Simulation summary

Task: estimate the OFR2 result for RbMoTeO6 (P312) (+0.5% uniaxial strain along [0001]).
Answer: volume 16.7 Å³ per atom